Simulation summary

* HfZrSn₄S₁₂, 2D sheet: PET-OMat-S (machine-learned potential) mixing enthalpy ΔH_mix with respect to HfSn₂S₆ and ZrSn₂S₆ in the same 2D structure -0.024 meV/atom